Within transition-state theory on r²SCAN+rVV10, the reaction HfCl4 → HfCl3* + Cl* at a full inhibitor layer of acetic acid (bound by AcOH + OH* → C2H3O2* + H2O; 6.7 per nm²), less one molecule per cell, on amorphous HfO<sub>2</sub> with 6.7 OH per 100 Å² of surface (cell footprint 1.19 nm², gas pressure set to 10 Pa) (remark: not checked against measurements; one patch of a glass that a learned potential made; the product can fall back, so it assumes a further step that takes 1 s; with estimated vibrations) is found to have a log10 of the net rate per site in s⁻¹ at 150 °C, for this reaction in the absence of competing ones of -13.7, a log10 of the net rate per site in s⁻¹ at 250 °C, for this reaction in the absence of competing ones of -11.0 and a log10 of the net rate per site in s⁻¹ at 350 °C, for this reaction in the absence of competing ones of -10.0.

the gas-phase reaction VO(OiPr)3 + H2O → VO(OH)(OiPr)2 + iPrOH was studied in PBE0-D3(BJ) (remark: not checked against measurements), where its enthalpy of reaction at 298 K equals 19.0 kJ/mol and its ΔS of reaction at T = 298 K and p = 1 bar equals 48 J/(mol K).

benzaldehyde adsorbed on bare Cu2O(111) (molecular adsorbate, areal density 0.81 nm⁻²) was studied in r²SCAN+rVV10, where its adsorption energy, negative when adsorption is favourable equals -1.70 eV.

Within RPBE ΔSCF on r²SCAN+rVV10 geometries, a B atom (bonded to 4 H and B; 2.5 Å above the adsorbate-free surface's top heavy atom) of intact adsorbed B2H6 on O(2×1)/Mo(110) with threefold-hollow adsorption at θ_O = 0.5 (surface coverage 0.89 nm⁻²) (remark: not checked against measurements; at best metastable, as a reacted form is lower) is found to have an E<sub>B</sub>(B 1s) + Φ(adsorbate-free surface) − E<sub>B</sub>(B 1s, B bonded to 4 H and B in B<sub>2</sub>H<sub>6</sub> gas) of -2.08 eV.

Within r²SCAN+rVV10, the removal of one surface atom as AlF3(g) on hydroxylated α-Al<sub>2</sub>O<sub>3</sub>(0001) with 15.3 bridging OH/nm², after adsorption of 2.9 HF/nm² (A = 1.37 nm² per surface cell) (remark: not checked against measurements; a rebuilt layer, which a real surface needn't reach; an upper bound) is found to have a removal energy at the easiest site found, with any ligands taken from the surface of 8.17 eV.

the sublimation 1/2 Ga2(C8H14BO)2(Me)4(s) → GaBC10H20O(g) (C8H14BO has SMILES [O-]B1C2CCCC1CCC2) (molecular crystal, space group Ibam, 2 formula units per primitive cell) was studied in PBE0-D4//rev-vdW-DF2 (remark: the same calculation in rev-vdW-DF2 missed its lab check on differences between like compounds), where its vibrationless sublimation energy Δ<sub>sub</sub>E at 0 K equals 173.8 kJ/mol and its enthalpy of sublimation at 298 K, estimated as the static sublimation energy minus 2RT equals 168.9 kJ/mol.

the aqueous cleavage of the Ga-As bond of Ga(OH)2(H2O)-AsH2 (a cluster model of GaAs) by acid hydrolysis with H3O⁺ (1 further explicit water, etchant at 1 mol/L, hydrolysis) was studied in PBE0-D3(BJ)/SMD//B3LYP-D4 (remark: this method missed its lab check; the vibrations don't confirm a saddle; includes the metal's uptake of water; the metal may hold too few waters; with so few waters the separated reactants lie too high, so the etchant seems too reactive), where its ΔG of TS2 vs. separated reactants (Ga–As cleavage, 25 °C) equals 14.4 kJ/mol.

Within LDA on r²SCAN+rVV10 geometries, the short-circuited W(110)/Pca2_1-Hf<sub>0.5</sub>Zr<sub>0.5</sub>O<sub>2</sub>(001)/W(110) heterostructure (t = 8 cation layers, ordered alloy, bcc W strained to film, monodomain, abrupt interfaces, P = 0 for cubic fluorite, +1/2 N per outermost cation at top interface, P down (away from top)) (remark: not checked against measurements; includes any change in the interface's reconstruction) is found to have a formation energy with respect to the stoichiometric interface and N<sub>2</sub> at 0 K, without corrections of -2.45 eV per N added.

polar orthorhombic (Pca21) ZrO<sub>2</sub> with Pb on 6.25% of the cation sites and compensating vacancies on 3.12% of the O sites (zero stress, single Zr<sub>30</sub>Pb<sub>2</sub>O<sub>62</sub> SQS, single domain, axis 1 ∥ long axis, axis 3 ∥ P (fluorite reference)) was studied in DFT-LDA (remark: not checked against measurements), where its elastic constant C<sub>44</sub> equals 81 GPa, its elastic constant C<sub>55</sub> equals 82 GPa and its elastic constant C<sub>66</sub> equals 106 GPa.

Within B2GP-PLYP-D3(BJ)//ωB97X-D3(BJ), the gas-phase dissociative ionization e⁻ + MoEtCl → MoCl⁺ + C2H5 + 2 e⁻ (remark: not checked against measurements) is found to have a thermodynamic threshold energy at 0 K of 10.56 eV.

Within r²SCAN-D4//PBE0-D3(BJ), the gas-phase reaction WO2Cl2 + HF → WO2FCl + HCl (remark: not checked against measurements; the barrier from the reactants' complex may be much higher) is found to have a one-step enthalpic barrier at 298 K, measured from the isolated reactants of 26.9 kJ/mol.

Within ωB97M-V//ωB97X-D3(BJ), OH⁻ formation from gaseous Fe(OH)<sub>2</sub> by electron-induced ion-pair dissociation, leaving Fe(OH)⁺ (remark: not checked against measurements) is found to have a thermodynamic threshold energy at 0 K of 10.40 eV.

Within LAK on r²SCAN geometries, an O atom (bonded to 3 In; 3.25 Å from the defect) at an O vacancy (charge 0; the missing O was bonded to 2 In, 1 Ga and 1 Zn; nearest metals Zn at 1.5 Å, In at 1.9 Å, Ga at 2.5 Å, In at 2.6 Å and Zn at 3.1 Å) in amorphous In-Ga-Zn oxide (In:Ga:Zn = 2:1:2) (remark: such values missed their lab check; a learned potential made the glass) is found to have a ¹⁷O C_Q of 4.54 MHz.

vacancy-compensated La-doped HfO<sub>2</sub> (monoclinic, P21/c) with 6.25% La on cation sites and 1.56% vacancies on O sites (epitaxially strained to the (001) plane of the polar phase at +2% biaxial strain, in its own lowest-energy orientation, single Hf<sub>30</sub>La<sub>2</sub>O<sub>63</sub> SQS) was studied in r²SCAN+rVV10 (remark: not checked against measurements), where its average clamped static dielectric constant equals 18.7, its ε<sub>zz</sub>(0) at fixed strain, z along the film normal, long and twofold axes perpendicular to z equals 21.9, its mean optical dielectric constant equals 4.54, its smallest principal component of the clamped static dielectric tensor equals 15.7, its intermediate principal value of the clamped static dielectric tensor equals 18.4 and its largest principal low-frequency dielectric constant, clamped (fixed strain) equals 22.0.

Within r2SCAN meta-GGA, an interstitial H<sub>2</sub> molecule in a-InGaZnO of composition In:Ga:Zn = 2:1:1 (remark: a learned potential made the glass; not checked against measurements) is found to have a standard deviation σ over sites neighbouring voids of the smallest single-jump energy barrier for H<sub>2</sub> to form a metal–hydrogen bond and an OH group in the 0 charge state of 0.18 eV and a standard deviation of the lowest single-hop H<sub>2</sub> migration barrier over void-adjacent sites in charge state 0 of 0.32 eV.

gaseous Rh(PMe3) (name: (trimethylphosphine)rhodium) was studied in ωB97M-V//ωB97X-D3(BJ), where its rhodium 4d content of the orbital vacated by vertical electron removal equals 55 %, its rhodium 5s content of the orbital vacated by vertical electron removal equals 30 %, its phosphorus 3p content of the orbital vacated by vertical electron removal equals 11 % and its r.m.s. radius of the orbital that loses an electron on vertical ionisation equals 1.6 Å.